Computed values

At the HSE06@PBE level, Al2SeS (space group Pmn21) (+0.5% uniaxial strain along [001]) shows a calculated bandgap of 2.46 eV. According to Tersoff (force field), monoclinic ordered Ge0.4Si0.6 (space group Cm) (under 1 GPa) has a mean atomic volume of 20.8 Å³ per atom. In the lab, NaYF4 (β, fluorite structure, Fm-3m) at ambient pressure shows a density of 3.87 g/cm³ (298 K). According to LDA, rhombohedral NaYF4 (space group R-3m) (under 5 GPa) has a lattice parameter along the a axis of 3.783 Å, a lattice parameter c of 17.47 Å, a theoretical density of 4.322 g/cm3, a mean distance to the closest neighbouring atom of 2.189 Å, a shortest bond length from F to its first coordination sphere of 2.099 Å and a longest F bond length in the first coordination shell of 2.675 Å. According to r2SCAN+rVV10, orthorhombic PdAuSn8 (space group C222) (remark: doubtful) has a D(E) averaged from about 0.2 eV below to about 0.2 eV above E_F of 0.402 states/eV per atom. At the PBEsol level, Pt8Ge3Si (space group Pmm2) shows a theoretical density of 16.48 g/cm3, a mean distance to the closest neighbouring atom of 2.461 Å, a lattice parameter along the a axis of 4.313 Å, a cell parameter along the b axis of 6.035 Å, a lattice parameter c of 6.994 Å and a Pt-site bond distance averaged over the first neighbor shell of 2.809 Å. According to PET-OMat-S (machine-learned potential), LaNi2SnSi (space group I4mm) (remark: without LO-TO splitting) has an ω_max(Γ) of 327 cm^-1. At the LDA level, cubic In4SbN3 (space group P-43m) shows an E_f of 0.20 eV/atom. According to PBEsol, cubic MgCdGa4O8 (space group F-43m) (uniaxial strain ∥ [110]: +1%) has a strain energy of 0.557 meV per atom and a uniaxial tensile stress (negative in compression) of 1.761 GPa.